Simulation summary

rhombohedral K2SnS6H6 [R-3] by r2SCAN+rVV10 -> formation energy from the elements -0.56 eV atom⁻¹
monoclinic wolframite NbScO4, Cr on the Sc site (CrSc) by r2SCAN with HSE06 band edges -> ZPL (e⁻ capture at q = +1) 3.21 eV, Franck–Condon shift for electron capture at charge +1 1.00 eV, average phonon energy for electron capture in charge state +1 74 meV, lower bound on the Huang–Rhys factor S for electron capture in charge state +1 13.5, classical barrier for nonradiative electron capture in the +1 charge state 1.24 eV, peak emission energy E_em for electron capture at charge +1 (if radiative) 2.22 eV
orthorhombic Sn3CaBa [Cmce], (110)-oriented surface, Sn-terminated, with Sn beneath by r2SCAN -> electron work function 3.73 eV
rutile SnO2, N on the O site (NO) by PBE0 (remark: N_O(+4) may not be converged; the host may rearrange around N_O(+4)) -> E(4+/0) - E_VBM 1.16 eV